Calculated properties

Crystal & Space group & Case & Method & Remark & Result \\
\hline
Ba3AlSb3 & Cmce & - & the Wannier-Mott model (on r2SCAN's masses and permittivity) & by the Wannier-Mott model & theoretical exciton binding energy included in the optical gap 0.04 eV \\
SrCa(CO3)2 & Pmc21 & (110) surface & r²SCAN & - & surface energy per unit area 0.64 J m⁻² \\
LiH3As2O7 & #2 & - & r²SCAN & - & E_f -1.33 eV per atom \\
half-Heusler YPdSb & - & - & r2SCAN+rVV10 & - & shear modulus μ 49 GPa; E 127 GPa \\
LaMnRhSi2 & I-4m2 & (116) surface & r²SCAN & - & surface energy per unit area 1.49 J m⁻² \\
Magnéli phase V4O7 & - & - & derived from the RPA on the spins' coupling (on r2SCAN+U's orbitals) & too small to rank the orders & RPA stabilization energy of the lowest antiferro- or ferrimagnetic order over FM -3 meV per magnetic atom \\
NbRuSb half-Heusler & - & - & r²SCAN & - & cell volume per atom 19.5 Å³ per atom \\
SrMg2P2 & #164 & - & r²SCAN & - & cell volume per atom 23.2 Å³ per atom \\
Tl2HfS3 & #11 & - & r²SCAN & - & reaction energy for loss of solid sulfur 1.61 eV per S atom; weight loss as sulfur in the first decomposition step 4.7 % \\
Li4Ti7O16 & #58 & - & r2SCAN+U & - & shear modulus μ 58 GPa; E 144 GPa \\
Ge7SiTe8 & #225 & - & r2SCAN+rVV10 & - & net spin moment 0.00 μB/atom \\
HfMoO4 & Cmmm & (010) surface & r²SCAN & - & surface energy per unit area 0.92 J m⁻² \\
ScInTe3 & #160 & - & r²SCAN & - & density 5.29 g/cm^3; energy above the convex hull of competing phases 11 meV/atom; E_coh per atom 3.59 eV per atom \\
SiAs4S8 & #216 & - & the RPA on formation and cohesion (on r2SCAN's orbitals) & - & cohesive energy in the random-phase approximation 3.11 eV per atom; formation energy E_f at the RPA level -0.22 eV per atom \\
ThOTe & P4/nmm & (001) surface & r²SCAN & - & valence band maximum below the vacuum level 5.85 eV \\
BaB2O4 & R3c & - & r²SCAN & - & net spin moment 0.00 μB/atom \\